First-principles data

At the TASK level, Ba3Nb2O7 (space group I4/mmm) shows a computed band gap Eg of 0.00 eV.
At the r2SCAN+D4 level, tetradymite-type Hf2PTe2 (space group R-3m) shows a computed band gap Eg of 0.00 eV.
At the hybrid DFT (HSE06) level, HfSnTe4 (space group Cmc21) shows a computed band gap Eg of 0.52 eV.
At the hybrid DFT (HSE06) level, ordered InSb0.5P0.5 (space group P-4m2) shows a computed band gap Eg of 0.35 eV.
At the hybrid DFT (HSE06) level, CuHg2BS4 (space group I-4) shows a computed band gap Eg of 1.29 eV.
According to hybrid DFT (HSE06), Li2Mg3Cl8 (space group C2/m) has a computed band gap Eg of 6.93 eV.
According to DFT (r2SCAN), CsNdZnTe3 (space group Cmcm) (remark: 4f levels left out) has a computed band gap Eg of 1.73 eV.
At the r2SCAN+rVV10 level, NiPTe3 (space group C2/m) shows a computed band gap Eg of 0.27 eV.
According to hybrid DFT (HSE06), K2ZrO3 (space group Pnma) has a computed band gap Eg of 5.22 eV.
According to hybrid DFT (HSE06), SnTeS (space group P21/c) has a computed band gap Eg of 1.69 eV.
At the HSE06+D3 level, TiSeCl (space group P21/m) shows a computed band gap Eg of 1.19 eV.
According to hybrid DFT (HSE06), CaDy2Te4 (space group P2/m) (remark: 4f levels left out) has a computed band gap Eg of 1.23 eV.